First-principles data

We ran DFT (r2SCAN) on Sb diffusion along the [1-100] symmetric tilt boundary with a (11-22) boundary plane in hcp Ru (remark: this method missed its lab check) and found that its activation energy Q for diffusion parallel to [1-100], incl. any defect formation is 3.90 eV, its activation energy Q for diffusion parallel to [11-2-3], incl. any defect formation is 3.55 eV, its activation energy in the easiest direction minus the bulk value is -1.19 eV and its Qgb − Qv + E_seg (minimum over directions, E_seg < 0 for segregation) is -1.73 eV.

We ran HISS on nitrogen incorporated in place of oxygen in an amorphous Ga-Zn-O network (Ga-to-Zn ratio of 5 to 1) (EF = E_CBM, μ referenced to ½N2 and ½O2) (remark: a learned potential made the glass; not checked against measurements, and a related check on crystals missed; a single hole may be bound too weakly) and found that its formation energy standard deviation among defect sites, charge 0 is 0.18 eV.

When Cu-site Sb in amorphous Cu50Ta50 (site-averaged) is calculated with DFT (r2SCAN) (remark: not checked against measurements; a learned potential made the glass; only 1 site gave a value; sites were chosen for an easy hop of the host's atom), the defect-pair binding energy with a neighbouring V_Cu (positive: attractive, negative: repulsive) is 0.17 eV and the activation barrier for a jump into an adjacent vacant Cu site is 1.13 eV.

We ran PBE0-D3(BJ)//ωB97X-D3(BJ) on the gas-phase dissociative electron attachment e⁻ + SbCl3(NMe3) → SbCl2(NMe3) + Cl⁻ (remark: not checked against measurements) and found that its thermochemical threshold at 0 K is -0.04 eV.

We ran ωB97M-V/SMD//B3LYP-D4 on the scission of the Si-N bond of Si(NH2)(OH)2-NH2 (a Si3N4 model cluster) by H2PO4⁻ in aqueous solution (3 additional explicit H₂O, etchant at 1 mol L⁻¹, associative reaction path) (remark: this method missed its lab check) and found that its electronic energy change from the isolated reactants to the product complex is -152.2 kJ mol⁻¹.

When a Mg–Ga defect pair (Mg_Al–Ga_Al) in θ-Al2O3 (charge 0, spin 1/2, on the Al site with 4 O at a mean 1.77 Å and the Al site with 6 O at a mean 1.93 Å, about C1 symmetry, nucleus: O with 3 Al at 1.77 to 1.87 Å, 2.65 Å from the atom with the most spin) is calculated with hybrid DFT (HSE06) (remark: HSE06, which gave the structure, may spread the hole too far), the p-orbital spin population in the atom's PAW sphere is 0.045 electrons.

When GaAs(110) slab, initially bare, with H surface coverage of 4.4 atoms per square nanometre (cell area 1.35 nm²) is calculated with rev-vdW-DF2//r²SCAN+rVV10 (remark: r2SCAN+rVV10 missed its lab check on level shifts), the shift of the vacuum level from the unmodified surface, relative to the potential deep in the slab is -0.11 eV.

When an O atom (bonded to C; one of 2 alike) of intact adsorbed CoCp(CO)2 on bare Ge(100), with buckled dimers (p(2×2)) (coverage 0.78 per nm²) is calculated with r²SCAN ΔSCF on r²SCAN+rVV10 geometries (remark: not checked against measurements; less sure, as electrons probably drifted into a level that the hole pulls down), the core-level O 1s binding-energy shift (relative to O bonded to C in gaseous CoCp(CO)2) is -0.33 eV and the final-state (screening) part of the O 1s shift (relative to O bonded to C in gaseous CoCp(CO)2) is -1.99 eV.

We ran r²SCAN+rVV10 with HSE06 band edges on H on As's site in Al4Sb3As (P-43m) (an ordered alloy) (remark: spin-orbit coupling matters here, and is left out; a charge may not be stable) and found that its acceptor level (0/-) above Ev is 1.08 eV, its acceptor level (0/-) below Ec is 0.35 eV, its double acceptor level (-/2-) above Ev is 1.19 eV and its double acceptor level (-/2-) below Ec is 0.24 eV.

When a H–H defect pair (H_i–H_i) in cubic Y2O3 (Ia-3, no. 206) (charge -1, spin 1/2, about C3 symmetry, nucleus: O with 4 Y at 2.26 to 2.35 Å and 1 H at 2.40 Å, 2.4 Å from the atom with the most spin, mean of 3 alike) is calculated with hybrid DFT (HSE06) (remark: this charge is never the stable one), the smallest-magnitude principal value of the ¹⁷O hyperfine tensor is -7.94 MHz, the principal component of A(¹⁷O) with the second-largest magnitude is -8.08 MHz, the largest-magnitude principal value of the ¹⁷O hyperfine tensor is -47.4 MHz and the core contribution to the ¹⁷O Fermi contact term is 11.1 MHz.

We ran LAK on r²SCAN geometries on Ge (Fd-3m) with O on 0.781% of the Ge sites (3.4×10²⁰ cm⁻³) (periodic array of neutral dopants, at the undoped r2SCAN lattice, site symmetry mm2, no spin-orbit coupling, conduction band edge taken at L) (remark: not checked against measurements; another form is close in energy, and other methods may prefer it; its carriers are neither clearly free nor bound) and found that its hole–dopant scattering potential (rms matrix element × cell volume) for states 0.48 Å⁻¹ apart and 0.28 eV from the band edge is 91 eV Å³.

When an O atom (neighbours In at 2.22 Å (which has 6 O), In at 2.22 Å (5 O), In at 2.25 Å (6 O), In at 2.29 Å (5 O); 2.43 Å from the defect) at an O vacancy (charge +2; the missing O was bonded to 3 In; nearest metals In at 2.3 Å, In at 2.4 Å, In at 2.4 Å, In at 3.2 Å and In at 3.5 Å) in amorphous In-Zn oxide (In:Zn = 5:1) is calculated with LAK on r²SCAN geometries (remark: such values missed their lab check; a learned potential made the glass), the oxygen-17 quadrupolar coupling C_Q is -2.70 MHz and the electric field gradient asymmetry parameter is 0.63.

We ran LDA + Kubo-Greenwood on PBEsol geometries on amorphous Ru65Zr35 (melt-quenched, atoms at rest) (remark: the same calculation in r2SCAN missed its lab check on glasses; a learned potential made the glass) and found that its residual (temperature-independent) part of the resistivity is 126 μΩ-cm.

When Ti at the Σ17 (410)[001] symmetric-tilt GB of fcc Cu (sitting substitutionally on Cu positions, solute excess counted as 1.26 solute atoms per nm²) is calculated with LDA + Landauer transport (remark: the same calculation in r2SCAN missed its lab check on pure metals' clean boundaries; what a magnetic solute adds depends strongly on the functional; the functionals differ on the solute's moment; may not be converged; its magnetic state is unsure), the specific resistance, ↑ spin channel only is 0.587 fΩ m² and the specific resistance for spin-down electrons is 0.587 fΩ m².

When a vacancy of P next to interstitial H in zinc-blende InP (F-43m) (charge +1, spin 1/2, about Cs symmetry, nucleus: P with 4 In at 2.55 to 2.60 Å, 2.6 Å from the atom with the most spin) is calculated with hybrid DFT (HSE06) (remark: this charge is never the stable one; the isotropic part lacks core polarization), the ³¹P principal hyperfine coupling constant (smallest in magnitude) is 82.6 MHz, the ³¹P A-tensor principal component of second-largest magnitude is 84.7 MHz and the largest-magnitude principal value of the ³¹P hyperfine tensor is 123 MHz.

We ran PBEsol on HSE06 geometries on interstitial vanadium (V, which isn't a vacancy) in zinc-blende SiGe (F-43m) (an ordered alloy, charge 0, spin 1/2, about C3v symmetry, nucleus: V with 4 Si at 2.42 to 2.53 Å and 6 Ge at 2.78 to 2.85 Å, part of the defect and with the most spin) (remark: transition-metal guests' couplings missed their lab check; the ground state is unsure; the orbital term is left out, and may be large) and found that its ⁵¹V isotropic HFCC is -52.3 MHz and its dipolar ⁵¹V hyperfine coupling T (A∥ = a_iso + 2T) is 32.7 MHz.